Computed values

According to r²SCAN+rVV10, Sc2VTe4 (Cm) has an incompressibility of 50 GPa.

At the HSE06 level, LaPdSb (P6₃/mmc, #194) shows a calculated band gap with SOC of 0.00 eV.

According to r2SCAN, TiCrMn₂ (Fm3̄m, #225) has a real part of the dielectric function at 633 nm of -7.3 and an ε_2 at 633 nm of 22.

According to r2SCAN, BaAg8As4 (I4/m) has an average QTAIM atomic volume of Ba of 29.6 Å3, an average QTAIM atomic volume of Ag of 18.4 Å3 and an average QTAIM atomic volume of As of 25.0 Å3.